Simulation summary

Calculations on CuCsBr<sub>3</sub> [C222<sub>1</sub>] (-0.5% biaxial strain in the (010) plane) with r²SCAN yield a ΔE vs. the undeformed cell of 0.182 meV per atom and a mean in-plane stress σ<sub>∥</sub> (positive = tensile) of -0.132 GPa. With PET-OMat-S (machine-learned potential), we obtain for HfZrWC [P-6m2] (-3% uniaxial strain along [0001]) a ΔE vs. the undeformed cell of 11.12 meV per atom and a uniaxial stress (tension positive) of -7.330 GPa. Calculations on 21R-SiC [R3m] (+6.75% shear strain between [0001] and [1-100]) with Vashishta (force field) yield a ΔE vs. the undeformed cell of 17.77 meV per atom and a σ<sub>shear</sub> of 7.999 GPa. Calculations on Hf2GeSiO8 [I-4] (+2.4% biaxial strain in the (110) plane, other dimensions held) with MACE-MPA-0 (machine-learned potential) yield a ΔE vs. the undeformed cell of 16.90 meV per atom and a mean in-plane stress σ<sub>∥</sub> (positive = tensile) of 10.30 GPa. With PBE, we obtain for ZnBeSe<sub>2</sub> [P3m1] (+4.5% shear strain between [0001] and [11-20]) a ΔE vs. the undeformed cell of 3.904 meV per atom and a σ<sub>shear</sub> of 1.363 GPa. With PBEsol, we obtain for CuSbS2O8 [Pm] (-2.4% biaxial strain in the (001) plane) a ΔE vs. the undeformed cell of 5.257 meV per atom and a mean in-plane stress σ<sub>∥</sub> (positive = tensile) of -2.396 GPa. With LDA, we obtain for zinc-blende ZnSe [F-43m] (-1.5% biaxial strain in the (001) plane) a ΔE vs. the undeformed cell of 2.698 meV per atom and a mean in-plane stress σ<sub>∥</sub> (positive = tensile) of -1.352 GPa. Calculations on Ta<sub>2</sub>O<sub>5</sub> [Pmmn] (-0.75% biaxial strain in the (100) plane) with SevenNet-0+D3(BJ) (machine-learned potential) (remark: doubtful) yield a ΔE vs. the undeformed cell of 2.434 meV per atom and a mean in-plane stress σ<sub>∥</sub> (positive = tensile) of -3.769 GPa. With PBE, we obtain for Nb<sub>5</sub>Hf<sub>3</sub>C<sub>2</sub>N<sub>6</sub> [Amm2] (+1% biaxial strain in the (001) plane) (remark: doubtful) a ΔE vs. the undeformed cell of 3.708 meV per atom. Calculations on Al<sub>3</sub>GaSb<sub>2</sub>As<sub>2</sub> [Pm] (+2% uniaxial strain along [010]) with r²SCAN yield a ΔE vs. the undeformed cell of 3.105 meV per atom and a uniaxial stress (tension positive) of 1.910 GPa. With PET-MAD-S 1.6 (machine-learned potential), we obtain for TiZr<sub>2</sub>HfN<sub>4</sub> [Pmm2] (+0.75% uniaxial strain along [100]) a ΔE vs. the undeformed cell of 0.592 meV per atom and a uniaxial stress (tension positive) of 2.209 GPa. Calculations on Ge<sub>5</sub>SiN<sub>8</sub> [R-3m] (-1.5% biaxial strain in the (0001) plane) with PET-OMat-S+D3(BJ) (machine-learned potential) yield a ΔE vs. the undeformed cell of 8.961 meV per atom and a mean in-plane stress σ<sub>∥</sub> (positive = tensile) of -10.37 GPa.